Computed values

Task: estimate the r²SCAN+U+rVV10 result for CuFeO(OH)F2 (P1).
Answer: V/N 9.4 Å^3/atom

Task: estimate the diffusion Monte Carlo on cohesion (with LDA's fixed nodes) result for SrBr2 (P4_2/mnm).
Answer: E_coh (DMC) 3.92 eV/atom
In the lab, SrBr2 (P4/n) shows a cohesive energy of 3.83 eV per atom (heats of formation).